Simulation summary

Crystal	Space group	System	Theory	Remark	Result
wurtzite ZnO	P63mc	Be on Zn's site	hybrid DFT (HSE06)	-	nearest-neighbour Be–O distance, charge state 0 1.69 Å; off-centre displacement of the Be atom at charge 0 0.01 Å
corundum (Al2O3)	-	substitutional beryllium on the aluminum site	DD-RSH-CAM	this charge state isn't settled	nearest-neighbour Be–O distance, charge state -1 1.61 Å; off-centre displacement of the Be atom at charge -1 0.68 Å
MgO	Fm-3m	Be on Mg's site	DD-RSH-CAM	-	nearest-neighbour Be–O distance, charge state +2 1.65 Å; off-centre displacement of the Be atom at charge +2 0.63 Å; nearest-neighbour Be–O distance, charge state +1 1.58 Å; off-centre displacement of the Be atom at charge +1 0.75 Å; nearest-neighbour Be–O distance, charge state 0 1.62 Å; off-centre displacement of the Be atom at charge 0 0.68 Å